Calculated properties

- tungsten at the Σ7 (321)[-111] symmetric tilt grain boundary in fcc rhodium, Rh substitutional site, 2.4 Å off the boundary plane, 1 solute/0.81 nm²: r2SCAN (remark: this method missed its lab check) E_seg relative to a substitutional site in bulk Rh (negative if bound) 0.24 eV
- Co at the Rh(111)/TiN(001) coincidence interface, areal solute density 1/1.00 nm⁻², commensurate 16:11 surface cells, θ = 4.3°, ε(TiN) = 2.4%, -0.8%: r2SCAN (remark: not checked against measurements; an idealized interface, with no sites tried inside the TiN) segregation energy at the most stable site, relative to a substitutional site in bulk Rh (negative = favorable segregation) -0.13 eV